Computed values

surface reaction cyclo[CCCHCHCHCH](a) → CHCHCHCHCC(a) on the Mo(111) facet
functional: RPBE//rev-vdW-DF2
remark: not checked against measurements
reaction energy (each species adsorbed separately): -0.24 eV

clean (0001) facet of Ru, reaction CoCp(CO)2 → Co(C5H5)(CO)* + CO* (CoCp(CO)2 = dicarbonyl(cyclopentadienyl)cobalt) at a full inhibitor layer of acetylacetone (enol) (bound by Hacac → C5H7O2* + ½ H2; 2.5 per nm²), A = 1.57 nm² per cell
functional: rev-vdW-DF2//r2SCAN+rVV10
remark: not checked against measurements; the inhibitors move aside, over an unknown barrier
reaction energy (from the separated reactants to the adsorbed products): -1.49 eV